Compound  Space group  Case  Method  Result
CaY<sub>2</sub>Te<sub>4</sub>  P2/m  -  PBEsol  lattice constant a 7.419 Å; lattice constant b 4.336 Å; lattice constant c 7.610 Å; density 5.193 g/cm³; mean distance to the nearest neighbour 3.035 Å; β of the conventional cell 108.0 °
CdYO2Br  P21/m  -  PBEsol  mean distance from Y to its 4 nearest neighbours 2.187 Å
MgPbS<sub>2</sub> (010)  Pmmn  17.1 Å thick film  r²SCAN+rVV10  ionization energy 4.7 eV
PbSiC<sub>2</sub>  P3m1  -  PBE  theoretical widest gap near the Fermi level 0.253 eV; theoretical gap between filled and empty levels 0.253 eV